Computed values

Calculations on a (100)-oriented monoclinic ZnAl<sub>31</sub>As<sub>31</sub>Po surface (space group Cm) with r2SCAN meta-GGA yield a specific surface energy of 0.82 J/m^2.
With r2SCAN meta-GGA, we obtain for WSi2 (space group C222) a density ρ of 9.94 g/cc, a cohesive energy of 6.04 eV/atom and a N(E<sub>F</sub>) of 0.024 per eV per atom. In experiments on WSi2 (I4/mmm), the density is 9.9 g/cm³ (300 K).
Calculations on monoclinic CaAlSiBO<sub>6</sub> (space group C2) with r2SCAN meta-GGA yield a ΔH<sub>f</sub> of -3.09 eV/atom.
With r2SCAN meta-GGA, we obtain for tetragonal Y<sub>3</sub>SiN<sub>4</sub>F (space group I4/mcm) a ΔH<sub>f</sub> of -2.10 eV/atom.
Calculations on rhombohedral YTa<sub>3</sub>C<sub>4</sub> (space group R-3m) with DFT (PBEsol) yield an incompressibility of 279 GPa.
Calculations on filled skutterudite PrOs<sub>4</sub>As<sub>12</sub> with r2SCAN meta-GGA yield a density ρ of 9.50 g/cc, a decomposition energy ΔE<sub>d</sub> (compound minus competing phases) of -3 meV atom⁻¹ and a N(E<sub>F</sub>) of 0.50 per eV per atom.
With r2SCAN meta-GGA, we obtain for a (110)-oriented cubic TlGa<sub>15</sub>As<sub>16</sub> surface (space group I-43m) a specific surface energy of 0.67 J/m^2.
Calculations on monoclinic AlV<sub>2</sub>O<sub>6</sub>F·2H<sub>2</sub>O (space group C2/m) with r2SCAN+rVV10 yield a density ρ of 2.98 g/cc, a decomposition energy ΔE<sub>d</sub> (compound minus competing phases) of 6 meV atom⁻¹ and a cohesive energy of 5.10 eV/atom.
With r2SCAN meta-GGA, we obtain for hexagonal PaNi<sub>5</sub> (space group P6/mmm) a cell volume per atom of 13.1 Å³ per atom.
With r2SCAN+rVV10, we obtain for rhombohedral Ca<sub>2</sub>Be<sub>3</sub>SnAs<sub>4</sub> (space group R-3m) a ⟨γ⟩_Wulff of 0.34 J/m^2, a largest {hkl} Wulff area fraction of 58 %, a Wulff shape flatness of 2.88, a crystal elongation from the Wulff construction of 1, a sphericity of the equilibrium crystal shape of 0.71 and a 5 nm particle formation energy of -0.644 eV/atom.
Calculations on V5Pd25Te8 (space group I4/m) with DFT (PBEsol) yield a density ρ of 9.14 g/cc, a decomposition energy ΔE<sub>d</sub> (compound minus competing phases) of 87 meV atom⁻¹ and a N(E<sub>F</sub>) of 0.54 per eV per atom.
With HSE06 hybrid DFT, we obtain for Sb(N3)3 (space group R-3) a computed electronic band gap of 3.64 eV.